Calculated properties

[ωB97X-D3(BJ)] gaseous AsH⁻, doublet, anion of: arsenic monohydride: As-H internuclear distance = 1.540 angstrom
[ωB97X-D3(BJ)] gaseous AsH2(OiPr)⁻, doublet, anion of: isopropoxyarsine (remark: the ion is at best metastable): center-to-ligand As-H separation = 1.527 angstrom, As-O internuclear distance = 2.302 angstrom, ∠H–As–H = 93 degrees, smallest angle subtended at arsenic by its hydrogen and oxygen neighbours = 84 degrees, widest H–As–O angle = 89 degrees
[ωB97X-D3(BJ)] gaseous AsH(NH2), name: amidohydridoarsenic: center-to-ligand As-H separation = 1.522 angstrom, As-N internuclear distance = 1.829 angstrom, H-As-N bond angle = 93 degrees
[PBE0-D3(BJ)] gaseous AsHMe2: As-H bond length (central atom to ligand) = 1.523 angstrom, As-C bond length (central atom to ligand) = 1.967 angstrom, q_IAO of the central As = 0.38 e, net Bader charge on the As center = 0.86 e
[ωB97X-D3(BJ)] gaseous AsH2(OiPr)⁺, doublet, cation of: isopropoxyarsine (remark: the ion is at best metastable): center-to-ligand As-H separation = 1.511 angstrom, As-O internuclear distance = 1.703 angstrom, ∠H–As–H = 109 degrees, smallest angle subtended at arsenic by its hydrogen and oxygen neighbours = 101 degrees, widest H–As–O angle = 110 degrees